Computed values

Within DFT-r2SCAN, CdBiAsO₅ in P1̄ is found to have a lattice parameter along the a axis of 5.491 angstrom, a length of lattice vector b of 6.993 angstrom, a c of 7.045 angstrom, a crystallographic density D_x of 6.778 g/cc, a mean NN distance of 1.874 angstrom and a minimum first-shell coordination distance d_min of O of 1.691 angstrom.